DFT results

formula & case & theory & remark & adsorption energy, negative when adsorption is favourable [eV] \\
\hline
SbEt3 adsorbed on α-cristobalite SiO2(101) with 4.9 single silanols per nm² & coverage 0.61 per nm², intact & rev-vdW-DF2//r2SCAN+rVV10 & the same calculation in r2SCAN+rVV10 missed its lab check & -0.59 \\